Simulation summary

| compound | symmetry | case | theory | remark | result |
|---|---|---|---|---|---|
| gas-phase ligand-exchange intermediate (reactants Nb(CH3O)5 + BH3, products NbH(CH3O)4 + BH2OCH3) | - | singlet, with both the old and the new bonds | ωB97X-D3(BJ) | - | Nb-O distance (bond that the reaction breaks) 2.12 Å; Nb-O Mayer bond order (bond that the reaction breaks) 0.41; B-H distance (bond that the reaction breaks) 1.28 Å; B-H Mayer bond order (bond that the reaction breaks) 0.65; Nb-H distance (bond that the reaction forms) 2.05 Å; Nb-H Mayer bond order (bond that the reaction forms) 0.33 |
| pair of neutral Co and Cu atoms in vacuum | - | lowest electronic state found, head-on collision, by centre-of-mass energy | scalar-relativistic r²SCAN | not checked against measurements | distance of closest approach (at 300 eV) 0.735 Å; distance of closest approach (at 1000 eV) 0.527 Å; distance of closest approach (at 3000 eV) 0.3771 Å |
| monoclinic HfO2 | P21/c | Al on Hf's site next to a vacancy of O, charge +2, spin 1/2, on the O site with 3 Hf at a mean 2.08 Å, about C1 symmetry, nucleus: Al with 5 O at 1.85 to 1.91 Å, part of the defect, 1.86 Å from the atom with the most spin | HSE06 hybrid DFT | the isotropic part lacks core polarization | isotropic ²⁷Al hyperfine coupling a -28.7 MHz; axial ²⁷Al hyperfine coupling b (A∥ = a + 2b) 1.24 MHz |
| CuAl2 | I4/mcm | Mo-O pair (Mo on Al's site and interstitial O), θ phase structure, 96-site supercell, 2.24 Å apart, sharing no host neighbours, O beside 3 Al | r2SCAN meta-GGA | not checked against measurements; the interaction reaches far, so further shells and periodic images may matter | binding energy (positive if they attract) -0.744 eV |
| nitrogen substituting for oxygen in amorphous indium gallium oxide with In:Ga = 1:2 | - | charge 0, with N bonded to Ga at 1.83 Å, In at 2.08 Å, In at 2.17 Å | r2SCAN meta-GGA | a learned potential made the glass | Bader charge of that N -1.11 e |
| the gas-phase ion-pair formation e⁻ + CoF(CO) → Co(CO)⁺ + F⁻ + e⁻ | - | - | ωB97M-V//ωB97X-D3(BJ) | not checked against measurements; unsure, as CCSD(T) disagrees | thermochemical threshold energy at 0 K 8.81 eV |
| V2N | P-31m | vacancy-assisted Co migration, on V's site, paired with a vacancy of V | RPBE on r²SCAN geometries | the same calculation in r2SCAN missed its lab check; a lower path may be missing | activation energy of diffusion at a fixed vacancy concentration 2.10 eV |
| Zr5Pb3 | P63/mcm | r2SCAN structure | LAK | - | product ρλ of resistivity and mean free path (constant mean free path, along a) 37.8 ×10⁻¹⁶ Ω m²; product ρλ of resistivity and mean free path (constant mean free path, along c) 19.9 ×10⁻¹⁶ Ω m²; product ρλ of resistivity and mean free path (constant mean free path, from the conductivity's mean over directions) 29.1 ×10⁻¹⁶ Ω m² |
| antipolar Pbca phase of ZrO2 with 9.38% Ti substitution on the cation sublattice | - | stress-free, one quasi-random Zr29Ti3O64 cell | DFT (PBEsol) | not checked against measurements | energy relative to the polar Pca21 phase -5.1 meV per formula unit |
| the reaction Al(CH3CH(CH2)CH3)(iPr-amd)* → Al(CH3CH(CH2)CH3)* + iPr-amd* on Al/Co-terminated CoAl(110) | - | iPr-amd: N,N'-diisopropylacetamidinate | rev-vdW-DF2 | - | Al-N distance in the transition state (breaking bond) 2.85 Å; magnitude of the transition state's imaginary frequency (rigid slab) 84 cm-1; net Bader charge on the adsorbate in the transition state 0.13 e; zero-point correction to the forward barrier -0.01 eV |
| W | - | Ru substitutional (Ru_W) | RPBE | the same calculation in PBEsol missed its lab check | relaxation volume -1.8 Å³; slope of the formation energy with tensile biaxial strain in the (110) plane 39 meV/%; slope of the formation energy with tensile strain under uniaxial stress along [100] 15 meV/% |
| α-cristobalite SiO2 (101) with silanol number α_OH = 4.9 nm⁻² (single silanols) | - | surface O atom (bonded to H and Si, and to Al of the adsorbate; donating an H bond to O; level with the adsorbate-free surface's top heavy atom) beside the adsorbed product of the step O-AlMe(OiPr)* + O3 → O-Al(OiPr)(OOOMe)* (earlier: AlMe2(OiPr) monomer binds at O-H and loses Me as CH4), coverage 0.61 per nm² | r²SCAN+rVV10 | the product may have lower forms | bond length O-H 1.01 Å; bond length O-Si 1.67 Å; bond length O-Al (to the adsorbate) 1.88 Å; hydrogen-bond length from H to its acceptor (donated to O) 1.56 Å |
| the gas-phase dissociative electron attachment e⁻ + MoO2H2 → MoO2H⁻ + H | - | - | r²SCAN-D4//ωB97X-D3(BJ) | not checked against measurements | thermochemical threshold energy at 0 K 0.86 eV |
| Si monovacancy near the interface between Si4O5N2 and Si(001) | - | 8.9 Å into the Si from interface 2, at a site bonded to 4 Si | TASK | one site in one model; shallow levels aren't counted; a nearby site is lower; a lower state of another sort isn't counted; the defect moves or rebonds away from this site; a broken-symmetry spin state | stable charge with the Fermi level at the VBM of Si 0.00 e; stable charge with the Fermi level at the CBM of Si -2 e |
| silicon (100) surface in the 2×1 reconstruction with one fluorine atom bonded to each dimer atom | - | Si atom (in C3H9Si; bonded to 3 C, and to F of the surface) of reacted SiHMe3 (split into C3H9FSi (with F from the slab, with no bond to the surface) and H (on Si)), coverage 0.85 per nm² | r²SCAN on r²SCAN+rVV10 geometries | other products may be lower | Bader charge of Si (ground state) 2.91 e; Bader charge of Si (with the core hole, counting its charge) 2.17 e; adsorbate's gain of Bader electrons with the core hole (which overstates the charge transfer) 0.15 |
| aqueous reaction between HF and Ge(OH)3-H that breaks the Ge–H bond | - | 3 further explicit waters, etchant at 1 mol/L, associative path | ωB97M-V/C-PCM//B3LYP-D4 | this method missed its lab check; ωB97M-V's barriers for Ge and SiGe are far above those from measured etch rates | Gibbs energy barrier at 25 °C (largest rise from the reactants or any minimum reached first) 116.9 kJ/mol; log10 of the Eyring rate per bond in s⁻¹ (25 °C, 1 mol/L of etchant) -7.7 |
| dissociation of adsorbed H2O into adsorbed OH and H on O-precovered Ru(0001) (11.8 O atoms per nm²) | - | 1.02 nm² cell | rev-vdW-DF2 | not checked against measurements; the layer rearranges into a higher form than its reference, and a lower one may exist | reaction energy (each species adsorbed separately) 0.77 eV |
| atomic Co adsorbed on Co/Si-terminated CoSi(100) precovered with 8.5 SiCl per nm² | - | 1.17 nm² cell | rev-vdW-DF2 | the layer rearranges into a higher form than its reference, and a lower one may exist; the search may have missed a lower arrangement of the layer | shortest bond from adsorbate Co to surface Si 2.17 Å; shortest bond from adsorbate Co to surface Co 2.53 Å |
| a-Si3N4 surface bearing 4.3 NH2 groups and 4.3 NH groups per nm² | - | reaction [C5H7O2]* + Ru(EtCp)2 → EtCp* + [C5H7O2]Ru(EtCp) (Ru(EtCp)2 = bis(ethylcyclopentadienyl)ruthenium) at a full inhibitor layer of acetylacetone (enol) (bound by Hacac + NH2* → C5H7O2* + NH3; 3.4 per nm²), less one molecule per cell,, 1.16 nm² cell, gas at 10 Pa | transition-state theory on ωB97M-V//r²SCAN+rVV10 | not checked against measurements; from a constrained structure, not a true saddle; its edge-sharing tetrahedra may be unusually reactive; one patch of a glass that a learned potential made; the slab has a lower form; with estimated vibrations | log10 of the rate constant of the reaction from the adsorbed state in s⁻¹ (250 °C) -51.6 |
| bare Ir(111) | - | Si atom (in CH3Cl2Si; bonded to C and 2 Cl, and to Ir of the surface) of reacted SiMeCl3 (split into CH3Cl2Si (on Ir) and Cl (on Ir)), coverage 0.98 per nm² | PBEsol ΔSCF on r²SCAN+rVV10 geometries | not checked against measurements; other products may be lower | core-level Si 2p3/2 binding-energy shift (relative to Si bonded to C and 3 Cl in gaseous SiMeCl3, after adding the adsorbate-free surface's work function) -2.67 eV |
| rutile-phase TiO2 | - | (101) film clamped to the lattice of IrO2, space group P21/c, the ideal rutile cell's axes | DFT (PBEsol) | not checked against measurements | lattice constant a 4.637 Å; lattice constant b 4.472 Å; lattice constant c 2.949 Å; volume per formula unit 30.58 Å³; largest deviation of a cell angle from 90° 0.5 degrees |
| amorphous In-Ga-Zn oxide (In:Ga:Zn = 4:2:3) | - | 24 Zn atoms, defect-free, quenched sample 4 | r²SCAN with semicore states | such values missed their lab check; a learned potential made the glass | mean size of the quadrupole coupling C_Q of ⁶⁷Zn (over all) 23.4 MHz; mean size of the quadrupole coupling C_Q of ⁶⁷Zn (over the 20 bonded to 4 O) 24.7 MHz; mean size of the quadrupole coupling C_Q of ⁶⁷Zn (over the 4 bonded to 5 O) 17.2 MHz |
| gaseous SF2Cl | - | name: chlorodifluorosulfur | ωB97M-V without VV10//ωB97X-D3(BJ) | not checked against measurements | mean static electronic polarizability 6.67 Å³ |
| 3C-SiC | - | vacancy–vacancy complex (V_C–V_Si), 3C polytype, charge -1, spin 1/2, about Cs symmetry, nucleus: C with 3 Si at 1.79 to 1.80 Å, 3.3 Å from the atom with the most spin, mean of 2 alike | DD-PBE0 on HSE06 geometries | - | isotropic ¹³C hyperfine coupling a 29.3 MHz; axial ¹³C hyperfine coupling b (A∥ = a + 2b) 7.81 MHz; net spin on the atom (in its Voronoi cell) 0.086 electrons |